Compound & Symmetry & System & Functional & Remark & E$_{surf}$ [J m-2] \\
\hline
scheelite-type barium tungsten oxide(001) surface & I4$_{1}$/a & 9.7 Å thick film & optB88-vdW & doubtful: it includes the strain energy of another functional's geometry & 0.64 \\